triclinic Se5 Ta1 V1 in P-1 by PBEsol → lowest q = 0 optical phonon frequency ν_opt (minus sign if imaginary) 61.04 cm⁻¹
monoclinic Br4 Cl1 I1 Ti2 in Pm, keeping the Zr2IClBr4 lattice by rVV10 → lowest q = 0 optical phonon frequency ν_opt (minus sign if imaginary) 33.87 cm⁻¹
MgCd2Se3 in Cmc21 by HISS → lowest q = 0 optical phonon frequency ν_opt (minus sign if imaginary) 42.07 cm⁻¹
WAl5 in R32 by HISS → lowest q = 0 optical phonon frequency ν_opt (minus sign if imaginary) 164.8 cm⁻¹
orthorhombic Cd1 Pb3 Sn2 Te6 in Amm2 by r2SCAN → lowest q = 0 optical phonon frequency ν_opt (minus sign if imaginary) -47.53 cm⁻¹
tetragonal As4 Be1 Si1 Sn1 Zn1 in I-4 by MACE-MPA-0 (machine-learned potential) → lowest q = 0 optical phonon frequency ν_opt (minus sign if imaginary) 89.41 cm⁻¹
SiO2 in I-42d, +2% uniaxial strain along [110] by PBEsol → lowest q = 0 optical phonon frequency ν_opt (minus sign if imaginary) 117.6 cm⁻¹, mean electronic dielectric constant ε∞ 2.215, long-wavelength refractive index n∞ averaged over polarisation directions 1.488 [observed: unstrained SiO2 (tridymite): refractive index = 1.47 (at 589 nm); unstrained SiO2 (α-quartz, P3121): electronic permittivity = 2.4]
cubic Al1 Pd1 in P213, (001) plane strained biaxially by +2% by r2SCAN → lowest q = 0 optical phonon frequency ν_opt (minus sign if imaginary) 120.3 cm⁻¹
tetragonal Al2 As1 Sb1 in P-4m2, (001) plane strained biaxially by -2.4% by r2SCAN → lowest q = 0 optical phonon frequency ν_opt (minus sign if imaginary) 82.71 cm⁻¹, directionally averaged lattice thermal conductivity κL at 300 K 53.98 W/(m·K), in-plane (⊥ c) lattice thermal conductivity at 300 K 55.24 W/(m·K), κL along the c axis at 300 K 51.47 W/(m·K), directionally averaged lattice thermal conductivity at 300 K without isotope scattering 55.25 W/(m·K)
rhombohedral F3 O3 Rb3 W1 in R3, [1-100]–[11-20] shear strain: +1.5% by r2SCAN → lowest q = 0 optical phonon frequency ν_opt (minus sign if imaginary) 51.62 cm⁻¹, mean electronic dielectric constant ε∞ 2.410, long-wavelength refractive index n∞ averaged over polarisation directions 1.552
trigonal Al2 Cu1 Ni3 in P3m1 by EAM (force field) (remark: doubtful: it relaxed to a cell whose proportions differ from the given one's by over 8%) → lowest q = 0 optical phonon frequency ν_opt (minus sign if imaginary) 50.58 cm⁻¹
monoclinic Ba2 O5 Sc2 in C2/m by r2SCAN → lowest q = 0 optical phonon frequency ν_opt (minus sign if imaginary) 83.38 cm⁻¹
orthorhombic Ag1 Co1 In1 Pd1 in Pmmm by PBEsol (remark: doubtful: it relaxed to a cell whose proportions differ from the given one's by over 8%) → lowest q = 0 optical phonon frequency ν_opt (minus sign if imaginary) 81.55 cm⁻¹
rhombohedral Cd3 Hg2 S2 Te3 in R3m by Stillinger-Weber (force field) → lowest q = 0 optical phonon frequency ν_opt (minus sign if imaginary) 27.82 cm⁻¹
Hg2Zn3S4Se in R3m by PBEsol → lowest q = 0 optical phonon frequency ν_opt (minus sign if imaginary) 21.48 cm⁻¹, in-plane (⊥ c) lattice thermal conductivity at 300 K 2.044 W/(m·K)
rhombohedral Ba1 Cu1 Ir1 Zn1 in R3m by MACE-MPA-0 (machine-learned potential) → lowest q = 0 optical phonon frequency ν_opt (minus sign if imaginary) 42.77 cm⁻¹